Calculated properties

With DFT-HSE06, we obtain for In₆Ga₂Bi(010) surface (C2/m) (7.0 Å thick layer) a calculated E_g of 0.00 eV.
Calculations on YInSe₂(112̄0) surface (R3m) (8.1 Å thick layer) with HISS yield a calculated lowest direct band-gap energy E_dir of 2.242 eV.
Calculations on Sr₂Sn₃O₈ (C2/m) with SevenNet-l3i5 (machine-learned potential) yield an isotropic shear modulus μ (Hill approximation) of 41.20 GPa, an isotropic Young's modulus in the Voigt–Reuss–Hill (VRH) scheme of 108.8 GPa, a Poisson's ratio ν_H in the Hill approximation of 0.321, a v_L (polycrystal) of 5.361 km s⁻¹, a polycrystalline shear wave velocity of 2.755 km s⁻¹ and a Debye temperature (elastic) of 368.3 K.
Calculations on Rb₂TcCl₂I₄(110) surface (C2/m) (18.3 Å thick layer) with DFT-r2SCAN yield a mean density of states in a window of roughly ±0.2 eV centred on E_F of 1.421 states/eV per atom.
With DFT-r2SCAN, we obtain for a neutral Au-site vacancy in ZrAuAl₂ (P4/mmm) (32-atom cell, chemical potentials of the pure elements) a defect formation energy of 2.48 eV.
With DFT-HSE06, we obtain for Sb incorporated on the S sublattice (3-fold site) in K₂SrZn₂S₄ (C2/m) (site fraction 1/24) a calculated maximum bandgap in the neighbourhood of the Fermi energy of 1.649 eV, a calculated gap between the highest occupied and lowest unoccupied levels of 1.064 eV, a net spin magnetic moment per cell of 1 Bohr magnetons and a maximum spin magnetic moment on a single atom of 0.348 Bohr magnetons.
Calculations on Ge substituting for Cu in delafossite ScCuO2 (R-3m) (1 in 7) with r²SCAN+rVV10 (remark: doubtful: it includes the strain energy of another functional's geometry) yield an energy of substitution of 1.31 eV.
With TM, we obtain for Hg incorporated on the Al sublattice in RuAl₂ (I4/mmm) (site fraction 1/18) (remark: doubtful: it includes the strain energy of another functional's geometry) an energy of substitution of 2.30 eV.